SnO2 (P42/mnm) with H on 2.08% of the O sites (1.1×10²¹ cm⁻³), periodic array of neutral dopants, at the undoped r2SCAN lattice, no spin-orbit coupling | LAK on r2SCAN geometries (remark: the same calculation in HSE06 missed its lab check) | calculated ΔEg (undoped host, same electron density, jellium background): -0.002 eV | optical bandgap increase of the undoped host with as many excess electrons in a homogeneous neutralizing background: 1.446 eV | Drude effective mass of the pure host with as many conduction electrons on a homogeneous positive background: 0.407 m_e | unscreened ħω_p (undoped host, same electron count, jellium background): 1.97 eV
the gas-phase dissociative ionization e⁻ + Hmmp → CH3OCHC(CH3)2OH⁺ + H + 2 e⁻, parent molecule: 1-methoxy-2-methyl-2-propanol | r2SCAN-D4//ωB97X-D3(BJ) | thermochemical threshold Eth(0 K): 10.28 eV
unsupported (10-10) nanosheet of 6 cation layers taken from the wurtzite polymorph of ZnO (P6_3mc), 2×1 cell, with 2 × (O replaced by 2 F) on each face per 34 Å² cell | r2SCAN+rVV10 (remark: not checked against measurements; the k-mesh can miss a band edge) | ionization energy averaged over both surfaces: 7.91 eV | EA (average of both surfaces): 6.41 eV | calculated bandgap (counting any surface states): 1.50 eV
gaseous MoBr4⁻, quartet, anion of: molybdenum tetrabromide | ωB97X-D3(BJ) | Hirshfeld charge q(Mo): 0.36 e | least positive bromine partial atomic charge (Hirshfeld): -0.37 e | most positive Br net atomic charge by Hirshfeld partitioning: -0.31 e | spin population (Hirshfeld) of the molybdenum atom: 2.48 | lowest Hirshfeld atomic spin density among the Br atoms: 0.12 | most positive spin population of an individual bromine atom from Hirshfeld analysis: 0.14
β-Si3N4(0001) surface with 6.0 NH2 and 6.0 NH groups per nm², I atom (bonded to Si) of intact adsorbed SiH2I2, coverage = 0.67/nm2 | r2SCAN ΔSCF on r2SCAN+rVV10 geometries (remark: its lab check passed, but had no case like this) | EB(I 3d5/2) (adsorbate-free surface E_vac = 0, calibrated to one experimental line): 623.92 eV
W (Im-3m), Os_W at the unstable stacking fault along the 1/2[11-1] slip path on (112) | PBEsol on r2SCAN geometries (remark: not checked against measurements) | ΔE_seg (site adjacent to the fault plane, nearest position, negative = segregation favored): -0.871 eV
bare NiAl(110), surface Al atom (bonded to 6 Ni and 4 Al, and to Br of the adsorbate; level with the adsorbate-free surface's top heavy atom) beside adsorbed atomic Br, coverage 1.08 per nm² | RPBE ΔSCF on r2SCAN+rVV10 geometries (remark: its lab check passed, but had no case like this; its calibration, in a metal, may not carry over) | Al 2p3/2 XPS peak position on a Fermi-referenced binding-energy scale calibrated with one measured line: 72.84 eV
amorphous SiO2 with 4.1 OH per nm², reaction O-H* + WCl5 → O-WCl4* + HCl at a full inhibitor layer of bis(dimethylamino)dimethylsilane (bound by SiMe2(NMe2)2 + H* → SiC4H12N* + C2H7N; 2.1 per nm²), 1.45 nm² cell | r2SCAN+rVV10 (remark: not checked against measurements; one patch of a glass that a learned potential made; the slab has a lower form) | E(adsorbed products) − E(separated reactants): -0.15 eV | net reaction energy with reactants and products at infinite separation: 0.27 eV
clean Si(100)-p(2×2) with buckled dimers, O atom (bonded to C, and to Si of the surface) of intact adsorbed hexafluoroacetylacetone (enol), coverage = 0.85/nm2 | r2SCAN ΔSCF on r2SCAN+rVV10 geometries (remark: not checked against measurements) | core-level O 1s binding-energy shift (relative to O bonded to C in gaseous Hhfac): -1.42 eV | initial-state part of the O 1s shift (relative to O bonded to C in gaseous Hhfac): 0.26 eV | final-state (screening) part of the O 1s shift (relative to O bonded to C in gaseous Hhfac): -1.68 eV
uncoated, contaminant-free fcc Rh(111) with an atomically flat surface, p(1×1) cell | r2SCAN + Boltzmann transport (remark: this method missed its lab check) | non-specularity 1 − p of electron scattering (0 if specular): 0.642 | resistivity size-effect coefficient per surface, Δρ × t, thick-film limit: 3.33 μΩ cm nm | non-specularity 1 − p of electron scattering, unrelaxed geometry (0 if specular): 0.642 | resistivity increase due to surface scattering times film thickness, per surface, for thick films with specularity set to zero: 5.19 μΩ cm nm
bare Mo(110), reaction MoCl5 → MoCl4* + Cl* at a full inhibitor layer of butanoic acid (bound by nPrCOOH → C4H7O* + O* + ½ H2; 3.9 per nm²), less one molecule per cell,, 1.54 nm² cell, gas at 10 Pa | transition-state theory on rev-vdW-DF2//r2SCAN+rVV10 (remark: not checked against measurements; other bonds change too; with estimated vibrations) | decadic logarithm of the reverse reaction rate constant, k in s⁻¹, at 400 °C: 7.8 | log10 of the reactive sticking coefficient at 400 °C: 0.0
Ru at the Σ11 (113)[1-10] symmetric tilt grain boundary of fcc Ir, on an Ir site at a distance of 1.3 Å from the grain boundary plane, 1 solute atom per 0.86 nm² of boundary | r2SCAN (remark: this method missed its lab check) | E_seg relative to a substitutional site in bulk Ir (negative if bound): 0.04 eV